At the PBEsol level, Rb3Au7 in Cmmm (wavelength: 633, thickness: 10) shows a lowest of the three principal plasma energies of 2.59 eV, a ratio of the second-largest to the largest principal plasma energy of 0.63, a photon-energy span of the optically clear window above the lowest-lying plasmon mode of 0.00 eV, a R at 633 nm of 37 %, a plasmonic figure of merit −ε′/ε″ at 633 nm of 0.00 and a L* of 70. According to r²SCAN+U, at 0 K, by one route, Cs2RbFeF6 in Fm-3m has a spontaneous polarization of 0.0 μC/cm². According to r2SCAN, Rh3Te4 in C2/m has a magnetic moment per atom of 0.00 Bohr magnetons per atom. At the r²SCAN+rVV10 level, rhombohedral aluminum oxyhydroxide (AlO(OH)) in No. 160 shows a calculated direct band gap of 6.89 eV. At the r2SCAN level, monoclinic YbAlF5 in No. 15 shows a magnetic moment per atom of 0.00 Bohr magnetons per atom. At the r²SCAN+rVV10 level, orthorhombic GaTeCl in No. 58 shows a pressure coefficient of the mean refractive index of 59.54 10⁻³ per GPa, a largest stress-optical coefficient of 32.8 per TPa, a largest longitudinal-mode acousto-optic figure of merit of 264.69 10⁻¹⁵ s³/kg and a largest Brillouin scattering figure of merit n⁷p²/ρv of 1800 10⁻⁹ m² s/kg. According to r2SCAN, tetragonal Sc2OsIn in No. 123 has an electrical resistivity due to phonon scattering at 300 K along the least resistive direction of 8.71 uOhm cm, a ρ_max/ρ_min over crystal directions of 2.45, an electrical resistivity due to phonon scattering at 77 K, calculated with Ziman's formula and the r2SCAN functional of 2.36 uOhm cm, a phonon-limited temperature coefficient of resistivity α (r2SCAN, 300 K) of 0.36 % per K, a r2SCAN Drude scattering time τ at 300 K of 19.5 fs and a plasma energy ħω_p (r2SCAN) of 4.17 eV. At the r2SCAN level, monoclinic KTbGeS4 in No. 4 shows a crystal density of 3.69 g/cm3 and a ΔE vs. competing phases of -25 meV per atom. At the r²SCAN+rVV10 level, triclinic Bi(HF2)F4 in No. 2 shows a magnetic moment per atom of 0.00 Bohr magnetons per atom. At the r²SCAN+rVV10 level, Mg3Si2O5(OH)4 in P31m shows a crystal density of 2.62 g/cm3, a ΔE vs. competing phases of -6 meV per atom and a cohesive energy E_c of 5.24 eV atom⁻¹. Experiment gives it a density of 2.601 g/cm³ (lizardite, 298 K). At the r²SCAN+rVV10 level, monoclinic Ge2SiO4(BO3) in No. 3 shows a formation energy of -2.19 eV atom⁻¹. At the r2SCAN level, cubic NiGeS in No. 198 shows a crystal density of 6.11 g/cm3, a ΔE vs. competing phases of 11 meV per atom and a cohesive energy E_c of 4.22 eV atom⁻¹. According to r2SCAN, monoclinic K2SnI4 in No. 12 has a calculated bandgap of 2.30 eV. According to r²SCAN, of the electrons alone, at long wavelengths, RbSr3SbO6 in R-3c has an optical index n of 1.863 and a birefringence δ of 0.013. According to r2SCAN, monoclinic AlBS3 in No. 9 has a V/N of 18.1 Å^3/atom. At the PBEsol level, orthorhombic Ca2Mg4Cd5 in No. 72 shows a crystal density of 4.75 g/cm3 and an electronic density of states at the Fermi level N(E_F) of 0.51 per eV per atom.